Simulation summary

formula & symmetry & case & method & remark & B0 [GPa] & lab value \\
\hline
ordered Mg₀.₂₅Hg₀.₇₅Te & P4̄m2, #115 & - & DFT (PBEsol) & - & 40 & - \\
MoCr4Zn & F-43m & - & HSE06 hybrid DFT & - & 248 & - \\
Ni5Pd & P4/mmm & - & PET-OMat-S (machine-learned potential) & - & 195 & - \\
Cu₂ZnSiSe₂Te₂ & C2, #5 & - & DFT (PBEsol) & - & 65 & - \\
Cd₂Al & Immm, #71 & - & DFT (PBEsol) & - & 63 & - \\
Y2ScFe9 & R-3m & - & SevenNet-0 (machine-learned potential) & - & 95 & - \\
Li₄MnVP₃O₁₂ & P1, #1 & - & DFT (PBEsol) & - & 86 & - \\
Fe3Co3Ni & I4mm & - & DFT (PBEsol) & - & 216 & - \\
VTaCTe2 & P3m1 & - & HSE06+D3(BJ) & - & 94 & - \\
NiAs-type PdSb & - & - & r2SCAN meta-GGA & - & 116 & - \\
BaAl₂In₂O₇ & P6₃/m, #176 & under an applied pressure of 4.5 GPa & r2SCAN meta-GGA & - & 159 & - \\
FeZn₂Al₆ & P6̄2m, #189 & - & PET-OMat-S (machine-learned potential) & - & 84 & - \\
MgPt₈ & I4/mmm, #139 & - & GFN1-xTB (tight binding) & - & 162 & - \\
Zn₃Y₂O₆ & R3m, #160 & - & MACE-MPA-0 (machine-learned potential) & - & 122 & - \\
Ta₅Cr₄Ni & P4/mmm, #123 & - & PET-OMat-S (machine-learned potential) & - & 210 & - \\
Fe₄CoAs₄ & I4/m, #87 & - & MACE-MPA-0 (machine-learned potential) & - & 73 & - \\
W3Pt & Pm-3n & - & MACE-MPA-0 (machine-learned potential) & - & 371 & - \\
Pd₃Cd & Pm3̄m, #221 & - & BEEF-vdW & - & 120 & - \\
Cs₂ZnI₄ & P2₁/m, #11 & keeping the Cs₂CdI₄ lattice & PET-MAD-S 1.6+D3(BJ) (machine-learned potential) & - & 7 & - \\
CrPt & Pmma & - & DFT (PBEsol) & not the ground state; doubtful & 296 & - \\
He & Fm3̄m, #225 & under an applied pressure of 4 GPa & HSE06+D3 & - & 20 & - \\
CoNi₂Pd₂ & I4/mmm, #139 & - & EAM (force field) & - & 162 & - \\
Mg₃ErTe₄ & Cmmm, #65 & - & PET-OMat-S (machine-learned potential) & - & 43 & - \\
Zn4TaNbO9 & P3c1 & - & PET-OMat-S (machine-learned potential) & - & 147 & - \\
Y₂MnPd₄As₃ & P4̄m2, #115 & - & SevenNet-l3i5 (machine-learned potential) & - & 100 & - \\
CsRb2IrO4 & I-4m2 & - & SevenNet-0 (machine-learned potential) & - & 26 & - \\
ilmenite-type MgSnO3 & R-3 & - & r2SCAN meta-GGA & - & 162 & - \\
CaCd₂AsSb & P3m1, #156 & keeping the CaMg₂AsSb lattice & DFT (PBEsol) & - & 53 & - \\
NO₂ & P1̄, #2 & under an applied pressure of 4.5 GPa & HSE06+D3 & - & 35 & NO2 (ionic nitrosonium nitrate): bulk modulus = 45 GPa (zero-pressure value from equation of state) \\
NbRh₂ & Fd3̄m, #227 & keeping the NbCo₂ lattice & DFT (PBEsol) & - & 640 & - \\
Sc2CoAs & Amm2 & - & HSE06 hybrid DFT & - & 113 & - \\
BaPdBi₂ & Cmcm, #63 & - & PET-OMat-S (machine-learned potential) & - & 44 & - \\